Simulation summary

crystal & space group & system & theory & remark & result \\
\hline
HfTiSe4 & Imma & - & HSE06 & - & computed smallest direct gap 0.188 eV \\
Fe6BGe2 & P-62m & Si substituting for Ge, 1 in 6 & PBEsol & - & substitution energy -0.75 eV \\
Fe2IrRh6 & C2/m, monoclinic & (001) facet, film 6.4 angstroms in thickness & r2SCAN & - & work function 4.93 eV \\
delta′-NbN & P63/mmc & - & PBEsol & - & density of states within about 0.4 eV of the Fermi level 0.211 states/eV per atom \\
Pt2ZnGa2 & P-3m1, trigonal & point defect Ag_{Pt}, dopant: Ag, 5.56% & MS-PBEl & - & density of states within about 0.4 eV of the Fermi level 0.308 states/eV per atom \\
V4W5 & C2/m, monoclinic & - & MACE-MPA-0 (machine-learned potential) & without LO-TO splitting & highest zone-center phonon 277 cm⁻¹ \\
Pd3Cu & P63/mmc, hexagonal & (0001) facet, film 4.4 angstroms in thickness & LDA & - & work function 5.54 eV \\
Ni3Si & P63/mmc, hexagonal & point defect Fe_{Ni}, site fraction 1/18 & SOGGA11 & doubtful: it includes the strain energy of another functional's geometry & substitution energy 0.30 eV \\
ordered K0.25Na0.75CuS & C2/m, monoclinic & - & PET-MAD-S 1.6+D3(BJ) (machine-learned potential) & - & volume 18.1 Å³ per atom \\
Sc4InBiN2 & P-6m2, hexagonal & - & HSE06 & - & density of states within about 0.2 eV of the Fermi level 0.411 states/eV per atom \\
Fe2Ga2S5 & P-3m1, trigonal & two-dimensional (2D) nanosheet, thickness of 2 layers & LDA & not the ground state & magnetic moment 0.80 μB per atom \\
V7Ge & I4/mmm, tetragonal & - & r2SCAN & - & density of states within about 0.2 eV of the Fermi level 1.281 states/eV per atom \\
Zn2Sn2NAs3 & C2 & Ge substituting for As (site 1 of 2), 1 in 12 & LDA & doubtful: the moment doesn't fit the electron count, so bands are partly filled on this k-mesh & net spin moment of the cell 0.859 μB; largest spin moment on one atom 0.329 μB \\
Ag2AsOF5 & Imm2, orthorhombic & point defect Se_{O}, site fraction 1/4 & r2SCAN & - & computed widest gap near the Fermi level 1.482 eV; computed gap between filled and empty levels 1.482 eV \\
Gd3BiO7 & Cmcm & neutral O vacancy (site 1 of 4), 44-atom cell & DD-RSH-CAM & - & computed widest gap near the Fermi level 2.303 eV; computed gap between filled and empty levels 2.303 eV; net spin moment of the cell 84 μB; largest spin moment on one atom 6.988 μB \\
CaNb6Sn6 & P6/mmm & Ga substituting for Sn (site 1 of 3), 1 in 12 & r2SCAN & - & lattice constant a 5.778 Å; lattice constant c 9.676 Å; mean distance from the doped site to its 6 nearest neighbours 2.889 Å; change in volume per atom -0.851 % \\